Simulation summary

Calculations on monoclinic Ga2Al6N4Sb3As (Cm, no. 8) with r²SCAN yield a density of states within about 0.4 eV of the Fermi level of 0.200 states/eV per atom.
With PBEsol+U, we obtain for tetragonal HoPo (holmium polonide) (I4/mmm, no. 139) a density of states within about 0.4 eV of the Fermi level of 1.810 states/eV per atom and a largest spin moment on one atom of 3.789 μB.
With PBEsol, we obtain for tetragonal Ti8Fe3Ag (P4/mmm, no. 123) a density of states within about 0.4 eV of the Fermi level of 0.986 states/eV per atom, a shear modulus (Hill average) of 67.33 GPa, a Young's modulus (Hill average) of 175.9 GPa, an elastic constant C11 of 284.7 GPa, an elastic constant C12 of 80.94 GPa and an elastic constant C13 of 104.9 GPa.
Calculations on MgZr2ScRu2 (I4mm) with v2-sregTM yield a density of states within about 0.4 eV of the Fermi level of 0.627 states/eV per atom.
With r²SCAN+rVV10, we obtain for monoclinic PtIrNiSi3 (Pm, no. 6) a density of states within about 0.4 eV of the Fermi level of 0.192 states/eV per atom.
In the lab, Fe2TiO4 (phase not stated) shows an ordered moment of 4.2 μB (for Fe, 4.2 K). Calculations on normal spinel iron orthotitanate with r²SCAN+rVV10 yield a density of states within about 0.4 eV of the Fermi level of 0.439 states/eV per atom, a spin polarisation near the Fermi level of -100 % and a largest spin moment on one atom of 3.650 μB.
With PBEsol, we obtain for tetragonal Pt2B (P4/mmm, no. 123) a density of states within about 0.4 eV of the Fermi level of 0.286 states/eV per atom, a shear modulus (Hill average) of 86.98 GPa, a Young's modulus (Hill average) of 236.6 GPa, a highest zone-centre vibration of the computed cell of 300.1 cm⁻¹ and a Poisson's ratio (Hill average) of 0.360.
With WC, we obtain for monoclinic LaY5Bi6 (C2/m, no. 12) (uniaxial strain ∥ [100]: -0.8%) a density of states within about 0.4 eV of the Fermi level of 0.179 states/eV per atom.